Simulation summary

compound  space group  system  functional  remark  result
bixbyite indium oxide  -  Si–vacancy defect pair (SiIn–VIn), charge -2, C1 symmetry, local vibrational mode: the highest of 4, mainly a stretch of O-Si  r2SCAN  its lab check passed, but had no case like this  harmonic vibrational wavenumber 919 cm-1; harmonic wavenumber for ²⁸Si → ³⁰Si isotopic substitution at the Si atom of the defect 908 cm-1; ω_harm (¹⁶O→¹⁸O, one O at 1.63 Å from defect Si) 890 cm-1
α-cristobalite SiO₂(101) with a single-silanol density of 4.9 nm⁻²  -  band of the symmetric C-H stretch of CH3 bonded to Si (3 modes per cell) at the reacting site before the step O-SiMe3* + SiH(NMe2)3 → O-SiH(NMe2)2* + SiMe3(NMe2) (earlier: SiMe3(NMe2) binds at O-H and loses NMe2 as HNMe2), computational cell 1.6 nm² in area  PBEsol  such values missed their lab check in r2SCAN+rVV10  harmonic freq. (intensity-weighted avg.) 2945 cm-1
bare InAs(110) surface with no adsorbates  -  band of the rock of CH3 bonded to Si (mixed with the antisymmetric Si-C stretch of CH3 bonded to Si; the 2nd highest in wavenumber of 3 such; 2 modes per cell) at the reacting site after the step SiMe3(NMe2) → SiMe3* + NMe2*, computational cell 1.6 nm² in area  r2SCAN+rVV10  the product may have lower forms  harmonic freq. (intensity-weighted avg.) 753 cm-1
hydroxylated α-Al2O3(0001), with 15.3 bridging OH per nm²  -  band of the symmetric Mo-F stretch of F bonded to Mo (one mode per cell) at the reacting site before the step O-H* + (O)2MoF4* → (O)3MoF3* + HF (earlier: MoF6 binds at O-H and loses F as HF, then the grafted group loses F as HF to another O-H), 1.4 nm² cell  PBEsol  such values missed their lab check in r2SCAN+rVV10; less sure, as it couples to atoms that were held  ω_harm 608 cm-1
hydroxylated h-La₂O₃(0001) slab carrying 10.0 OH groups per nm²  -  band of the bend of OH bonded to three La (the lower in wavenumber of 2 such; 5 modes per cell) at the reacting site after the step O-H* + MoO2Cl2 → O-MoO2Cl* + HCl, computational cell 1.2 nm² in area  PBEsol  such values missed their lab check in r2SCAN+rVV10; one of several forms of this termination; the product may have lower forms  harmonic freq. (intensity-weighted avg.) 523 cm-1
Si(111) covered with hydrogen except at the reacting site  -  band of the Si-Si stretch of SiH bonded to two Cl and Si (mixed with the motion of the slab's own bonds; symmetric Si-Cl stretch of Cl bonded to Si; one mode per cell) at the reacting site after the step SiHCl3(g) → SiHCl2* + Cl* (at two neighbouring top atoms (bare Si and bare Si)), computational cell 1.2 nm² in area  rev-vdW-DF2  the product may have lower forms; less sure, as it couples to atoms that were held  ω_harm 415 cm-1
HfZrO₄ (HZO)  Pc, no. 7  Si–W defect pair (SiHf–WHf), polar orthorhombic phase, Hf and Zr in alternate (001) planes, charge +2, C1 symmetry, local vibrational mode: the 2nd highest of 3 found about its light atoms, mainly a stretch of O-Si  PBEsol at r2SCAN's lattice  its lab check passed, but had no case like this  harmonic vibrational frequency (96-site supercell, single k-point) 866 cm-1
Mo(110), with half a layer of O in threefold hollows (2×1)  -  band of the N-N stretch of NH2 bonded to Mo and N (mixed with the wag of NH2 bonded to Mo and N; one mode per cell) at the reacting site after the step N2H4 → NHNH2* + H* (N2H4 dissociates at a bond to H), 1.1 nm² cell  r2SCAN+rVV10  such values missed their lab check in r2SCAN+rVV10; the product may have lower forms  ω_harm 1001 cm-1
HfO₂ (hafnium oxide)  Pca2₁, no. 29  C–H defect pair (C(O)–Hᵢ), charge +1, at a 3-fold site of O, C1 symmetry, local vibrational mode: the 3rd highest of 4, a bend or wag of H across its bond to C  PBEsol at r2SCAN's lattice  -  harmonic vibrational wavenumber 852 cm-1
2H-MoS2  P63/mmc  F on S's site next to N on S's site, 2H polytype, at the measured lattice, charge 0, C3v symmetry, local vibrational mode: the highest of 3  RPBE  -  harmonic vibrational wavenumber 585 cm-1
(0001) surface of β-Si₃N₄ bearing 6.0 NH₂ and 6.0 NH per square nanometer  -  band of the scissor of NH2 bonded to Hf and Si (mixed with the scissor of NH2 bonded to Hf; 3 modes per cell) at the reacting site after the step N-HfCl2(NH2)* + NH3 → N-HfCl(NH2)2* + HCl (earlier: HfCl4 binds at N-H and loses Cl as HCl, then NH3 replaces the grafted group's Cl with NH2, releasing HCl), computational cell 1.5 nm² in area  rev-vdW-DF2  such values missed their lab check in r2SCAN+rVV10; the product may have lower forms  harmonic freq. (intensity-weighted avg.) 1526 cm-1
cubic yttrium oxide  Ia3̄, no. 206  Si–H defect pair (Si(Y)–Hᵢ), charge 0, C3 symmetry, local vibrational mode: the 3rd highest of 4, 2-fold degenerate  HSE06 at r2SCAN's lattice  its lab check passed, but had no case like this; the structure may be metastable in r2SCAN  harmonic vibrational wavenumber 803 cm-1
4H-silicon carbide  P6₃mc, no. 186  O–Ti defect pair (OC–TiSi), 4H polytype, charge -1, Cs symmetry, local vibrational mode: the only one, in a phonon gap  RPBE at r2SCAN's lattice  its lab check passed, but had no case like this  harmonic vibrational wavenumber 631 cm-1
zinc-blende InP  F-43m  interstitial P, charge -1, C2 symmetry, local vibrational mode: the highest of 4 found about its light atoms, mainly a stretch of P-P  r2SCAN  may depend on the cell's size and k-points  harmonic vibrational wavenumber 486 cm-1
amorphous InGaZnO4 with 6.9 OH per nm²  -  band of the rock of SiH2 bonded to two O (mixed with the skeletal bend at SiH2 bonded to two O; one mode per cell) at the reacting site after the step O-SiH3* + H2O → O-SiH2(OH)* + H2 (earlier: SiH3(NiPr2) binds at O-H and loses NiPr2 as HNiPr2), 1.2 nm² cell  PBEsol  such values missed their lab check in r2SCAN+rVV10; one small patch, and a learned potential made the glass; the product may have lower forms  ω_harm 703 cm-1
AlN(101̄0) with OH and H coadsorbed one per site on all first-layer Al and N atoms respectively  -  band of the bend of NH bonded to three Al (the lower in wavenumber of 2 such; one mode per cell) at the reacting site after the step O-H* + HfCl4 → O-HfCl3* + HCl, computational cell 0.9 nm² in area  r2SCAN+rVV10  the product may have lower forms  ω_harm 960 cm-1
wurtzite beryllium oxide  P6₃mc, no. 186  B–H defect pair (B(Be)–Hᵢ), charge 0, Cs symmetry, local vibrational mode: the 3rd highest of 3, a bend or wag of H across its bond to B  PBEsol at r2SCAN's lattice  -  harmonic vibrational wavenumber 1613 cm-1
Ru(0001), with a quarter layer of O in hcp hollows (2×2)  -  band of the antisymmetric C-H stretch of CH3 bonded to In (4 modes per cell) at the reacting site after the step InMe3 → InMe2* + Me*, 1.0 nm² cell  r2SCAN+rVV10  such values missed their lab check in r2SCAN+rVV10; the product may have lower forms  harmonic freq. (intensity-weighted avg.) 3135 cm-1; anharmonic wavenumber estimated from a Morse potential 3006 cm-1; harmonic frequency with H replaced by D 2322 cm-1
wurtzite gallium nitride  P6₃mc, no. 186  B–Ca defect pair (BGa–CaGa), charge 0, Cs symmetry, local vibrational mode: the 7th highest of 9, in a phonon gap  r2SCAN  its lab check passed, but had no case like this  harmonic vibrational wavenumber 453 cm-1; harmonic vibrational frequency with the defect's ¹¹B replaced by ¹⁰B 459 cm-1
Cu2O  Pn-3m  vacancy of O next to interstitial H, charge -1, C2v symmetry, local vibrational mode: the 2nd highest of 2  r2SCAN  -  harmonic vibrational wavenumber 995 cm-1; harmonic vibrational frequency (72-site supercell, single k-point) 1048 cm-1; wavenumber ν̃ in the harmonic approximation for ²H on the defect's H site 714 cm-1
bare Ir(111)  -  band of the O-C stretch of CH3 bonded to O (one mode per cell) at the reacting site before the step OMe* + H* → MeOH (earlier: MeOH dissociates at a bond to H), 1.0 nm² cell  r2SCAN+rVV10  such values missed their lab check in r2SCAN+rVV10  ω_harm 1038 cm-1
bare W(110)  -  band of the antisymmetric C-H stretch of CH3 bonded to C (2 modes per cell) at the reacting site after the step EtSH → SEt* + H* (EtSH dissociates at a bond to H), 1.1 nm² cell  rev-vdW-DF2  such values missed their lab check in r2SCAN+rVV10; the product may have lower forms  harmonic freq. (intensity-weighted avg.) 3004 cm-1
m-ZrO₂(1̄11) surface without adsorbates  -  gain peak (mostly the antisymmetric C-H stretch of CH3 bonded to Si) in the infrared difference spectrum (after less before, reacting groups only, field normal to the surface, 20 cm-1 line width) of the step SiMe3(NMe2) → SiMe3* + NMe2*, computational cell 1.3 nm² in area  r2SCAN+rVV10  such values missed their lab check in r2SCAN+rVV10; the product may have lower forms  ω_harm 3086 cm-1
zinc-blende GaSb  F-43m  Be on Ga's site next to a vacancy of Sb, charge 0, Cs symmetry, local vibrational mode: the 2nd highest of 3, mainly a stretch of Sb-Be  HSE06 at r2SCAN's lattice  -  harmonic vibrational frequency (64-site supercell, single k-point) 524 cm-1
clean β-Ga₂O₃(010) slab  -  band of the symmetric C-H stretch of CH3 bonded to Si (3 modes per cell) at the reacting site after the step SiMe3(NMe2) → SiMe3* + NMe2*, computational cell 1.4 nm² in area  PBEsol  such values missed their lab check in r2SCAN+rVV10; the product may have lower forms  harmonic freq. (intensity-weighted avg.) 2882 cm-1
MgO (magnesium oxide)  Fm3̄m, no. 225  Li–N defect pair (LiMg–NO), charge +3, Cs symmetry, local vibrational mode: the 2nd highest of 3, an asymmetric O-N-O stretch  r2SCAN  its lab check passed, but had no case like this  harmonic vibrational wavenumber 869 cm-1; ν̃_harm (¹⁴N → ¹⁵N at the defect's N) 854 cm-1; vibrational frequency in the harmonic approximation with lithium-6 rather than lithium-7 in the defect centre 871 cm-1